DFT results

crystal; case; theory; remark; result
the reaction H2* → 2 H* on Ru(10-15) precovered with 5.9 C2H5 per nm²; 1.35 nm² cell; optB88-vdW//rev-vdW-DF2; "not checked against measurements; the layer rearranges into a lower form than its reference; it may split as it lands; the search may have missed a lower arrangement of the layer"; reaction energy (each species adsorbed separately) -0.85 eV
bare molybdenum(110); "reaction MoO2Cl2 → MoO2Cl* + Cl* at a full inhibitor layer of methanethiol (bound by MeSH → CH3S* + ½ H2; 7.8 per nm²), less one molecule per cell,, 1.54 nm² periodic slab model"; r²SCAN+rVV10; "not checked against measurements; a product has no bond to the surface, and might desorb; its electronic state is in doubt"; reaction energy (from the separated reactants to the adsorbed products) -0.78 eV
the reaction Si2H6* → SiH3SiH2* + H* on Si-terminated C54-TiSi2(111) precovered with 3.7 N(CH3)2 per nm²; 1.36 nm² cell; r²SCAN+rVV10//rev-vdW-DF2; "not checked against measurements; an adsorbed state may be short-lived; it may split as it lands"; reaction energy (each species adsorbed separately) -0.41 eV
bare copper(111); "reaction HfCp(NMe2)3 → C11H22HfN3* + H* (by C-H scission; HfCp(NMe2)3 = (cyclopentadienyl)tris(dimethylamido)hafnium) at a full inhibitor layer of acetylacetone (enol) (bound by Hacac → C5H7O2* + ½ H2; 2.7 per nm²), 1.48 nm² periodic slab model"; optB88-vdW//r²SCAN+rVV10; "not checked against measurements; a product has no bond to the surface, and might desorb; the inhibitors move aside, over an unknown barrier"; reaction energy (from the separated reactants to the adsorbed products) 0.07 eV
non-crystalline SiO2 with 4.1 surface OH groups per square nanometer; "reaction [C4H7O2]* + Ru(EtCp)2 → EtCp* + [C4H7O2]Ru(EtCp) (Ru(EtCp)2 = bis(ethylcyclopentadienyl)ruthenium) at a full inhibitor layer of butanoic acid (bound by nPrCOOH + OH* → C4H7O2* + H2O; 3.4 per nm²), 1.45 nm² periodic slab model"; ωB97M-V//r²SCAN+rVV10; "not checked against measurements; one patch of a glass that a learned potential made; the by-product is still bonded; the slab has a lower form"; reaction energy (from the separated reactants to an intermediate that still holds the by-product) 2.27 eV
amorphous Al2O3 with 7.2 OH per nm²; "reaction [C4H9O3P]H* + Ru(EtCp)2 → [C4H9O3P]Ru(EtCp)* + EtCpH (Ru(EtCp)2 = bis(ethylcyclopentadienyl)ruthenium) at a full inhibitor layer of butylphosphonic acid (bound by BuPO3H2 + OH* → PC4H10O3* + H2O; 5.4 per nm²), 1.11 nm² cell"; rev-vdW-DF2//r²SCAN+rVV10; "not checked against measurements; one patch of a glass that a learned potential made; the reference layer relaxed to a lower form; the separated products may be too high; the slab has a lower form"; reaction energy (from the separated reactants to the separated products) 2.60 eV
formation of TiCpCl2* + AlClI2* from TiCpCl3* + AlI2* on the Al-terminated Al3Ti(110) slab; -; optB88-vdW//rev-vdW-DF2; this method puts whole depositions too far uphill; reaction energy (each species adsorbed separately) -0.87 eV